compound, case, functional, remark, result
SiO2 on 4H-SiC(11-20), "Si atom (bonded to 2 O at 1.64 to 1.66 Å, 1 C at 1.97 Å and 1 Si at 2.52 Å; 1.3 Å from the defect's centre; 0.8 Å into the amorphous SiO2 from the interface) at an O vacancy with added H (charge -1; 0.8 Å into the amorphous SiO2 from the interface) in a stack", HSE06 ΔSCF, atoms' shifts narrowly missed their lab check; one small model of the interface; its carriers may lie in a trap of the stack's own; the passivant doesn't stay bonded at the defect; the frozen core made Si's shifts 12% too large in test molecules; includes this model's interface dipole, shift in the silicon 2p core-electron binding energy from its mean inside the pristine 4H-SiC 0.24 eV
SiO2 on (111)-oriented Si, Si atom (bonded to 4 Si at 2.31 to 2.35 Å; 4.0 Å from the defect's centre; 4.2 Å into the Si from the interface) at a Si vacancy (charge 0; 0.9 Å into the Si from the interface) in a stack, r2SCAN ΔSCF on HSE06 geometries, atoms' shifts narrowly missed their lab check; one small model of the interface; the frozen core made Si's shifts 12% too large in test molecules, Si 2p core-level shift relative to the same atom in the defect-free structure -0.16 eV
SiO2 on Si0.75Ge0.25(110) pseudomorphic to Si, "Si atom (bonded to 2 O at 1.60 to 1.62 Å, 1 Cl at 2.03 Å and 1 Si at 2.32 Å; bonded to the added Cl; 1.3 Å into the amorphous SiO2 from the interface) at a Si dangling bond (backed by two O and one Si) with added Cl (charge 0; 1.8 Å into the amorphous SiO2 from the interface) in a stack", HSE06 ΔSCF, atoms' shifts narrowly missed their lab check; one small model of the interface; the frozen core made Si's shifts 12% too large in test molecules, Si 2p core-level shift relative to the same atom in the defect-free structure 0.64 eV